Computed values

LaNiO3 (Imma) was studied in HSE06 hybrid DFT, where its mean density of states in a window of roughly ±0.4 eV centred on EF equals 0.184 states/eV per atom. Within AM05, La₄RuIrAg₂ (Pm, no. 6) is found to have a mean density of states in a window of roughly ±0.4 eV centred on EF of 0.668 states/eV per atom. Within HISS+SOC, fluorite-type LuH2 (Fm-3m) is found to have a mean density of states in a window of roughly ±0.4 eV centred on EF of 0.155 states/eV per atom. Within vdW-DF-C09, Hf6NbCr2In3 (Cmmm) is found to have a mean density of states in a window of roughly ±0.4 eV centred on EF of 0.790 states/eV per atom. FeO₂ (iron dioxide) (P4₂/mnm, no. 136) was studied in r2SCAN meta-GGA (remark: not the ground state; doubtful), where its mean density of states in a window of roughly ±0.4 eV centred on EF equals 0.760 states/eV per atom and its largest normal-mode wavenumber at the simulation cell's Brillouin-zone center equals 800.7 1/cm. Ga₂AlN₂As (P3m1, no. 156) was studied in MS-PBEl (remark: doubtful: the cell isn't fully relaxed), where its mean density of states in a window of roughly ±0.4 eV centred on EF equals 0.112 states/eV per atom. Within vdW-DF-cx, Hf₂Ti₄CN₅ (P3m1, no. 156) is found to have a mean density of states in a window of roughly ±0.4 eV centred on EF of 0.365 states/eV per atom. Within SCAN, ZrTiMo₂S₈ (Cm, no. 8) is found to have a mean density of states in a window of roughly ±0.4 eV centred on EF of 0.539 states/eV per atom. TaVIr₆Al₄ (I4/mmm, no. 139) (-1.2% axial strain in the [001] direction) was studied in vdW-DF-cx, where its mean density of states in a window of roughly ±0.4 eV centred on EF equals 0.381 states/eV per atom. TiTaNbC3 (P4mm) (on the lattice of VTaNbC3) was studied in HSE06 hybrid DFT, where its mean density of states in a window of roughly ±0.4 eV centred on EF equals 0.240 states/eV per atom. Within OFR2, Ba₆InGaO₁₀ (I4̄2m, no. 121) (+3% (001) biaxial strain, out-of-plane dimension fixed) is found to have a mean density of states in a window of roughly ±0.4 eV centred on EF of 1.153 states/eV per atom. Hf₂CuAg (Cmm2, no. 35) was studied in r2SCAN meta-GGA, where its mean density of states in a window of roughly ±0.4 eV centred on EF equals 0.494 states/eV per atom, its largest normal-mode wavenumber at the simulation cell's Brillouin-zone center equals 170.0 1/cm and its formation energy referenced to the P4/nmm phases of HfCu and HfAg equals 18.07 meV per atom.